Computed values

Q: What does r2SCAN give for tetragonal W2Ru5ZnB2 (P4/mbm, No. 127)?
A: The interband ε2 (3 eV) is 25 and the interband ε2 (5 eV) is 14.

Q: What does r2SCAN give for orthorhombic Y2Mg3Al2 (Cmmm, No. 65)?
A: The interband ε2 (3 eV) is 9.0 and the interband ε2 (5 eV) is 4.8.

Task: estimate the r2SCAN result for YbHgSn (P63mc).
Answer: interband ε2 (3 eV) 16 and interband ε2 (5 eV) 5.5

Q: What does r2SCAN+rVV10 give for CaInSe2 (P4/mmm)?
A: The interband ε2 (0.5 eV) is 0.00, the interband ε2 (0.75 eV) is 0.00, the interband ε2 (1 eV) is 0.00, the interband ε2 (1.25 eV) is 0.00, the interband ε2 (1.5 eV) is 0.00 and the interband ε2 (2 eV) is 0.00.

Task: estimate the r2SCAN result for Hf3Cu4Si6 (I4/mmm).
Answer: interband ε2 (3 eV) 16 and interband ε2 (5 eV) 11

Q: What does r2SCAN give for rhombohedral YAu4Sn2 (R-3m, No. 166)?
A: The interband ε2 (3 eV) is 8.6 and the interband ε2 (5 eV) is 6.6.

Task: estimate the r2SCAN result for tetragonal Mg3In4Ga (I4/mmm, No. 139).
Answer: interband ε2 (0.5 eV) 165, interband ε2 (0.75 eV) 96, interband ε2 (1 eV) 79, interband ε2 (1.25 eV) 52, interband ε2 (1.5 eV) 37 and interband ε2 (2 eV) 18

Q: What does r2SCAN give for orthorhombic YSc2Zn2 (Cmcm, No. 63)?
A: The interband ε2 (3 eV) is 11 and the interband ε2 (5 eV) is 5.8.

Q: What does r2SCAN give for B2 YCd (Pm-3m, No. 221)?
A: The interband ε2 (0.5 eV) is 3.7, the interband ε2 (0.75 eV) is 2.7, the interband ε2 (1 eV) is 12, the interband ε2 (1.25 eV) is 22, the interband ε2 (1.5 eV) is 19 and the interband ε2 (2 eV) is 16.

Q: What does r2SCAN give for hexagonal La5Si3P (P6_3/mcm, No. 193)?
A: The interband ε2 (3 eV) is 13 and the interband ε2 (5 eV) is 9.9.

Task: estimate the r2SCAN result for tetragonal LaZn2GaGe (P4/nmm, No. 129).
Answer: interband ε2 (0.5 eV) 67, interband ε2 (0.75 eV) 30, interband ε2 (1 eV) 35, interband ε2 (1.25 eV) 38, interband ε2 (1.5 eV) 30 and interband ε2 (2 eV) 25

Task: estimate the r2SCAN result for monoclinic SrAu3Ge2 (C2/m, No. 12).
Answer: interband ε2 (0.5 eV) 68, interband ε2 (0.75 eV) 36, interband ε2 (1 eV) 27, interband ε2 (1.25 eV) 22, interband ε2 (1.5 eV) 19 and interband ε2 (2 eV) 17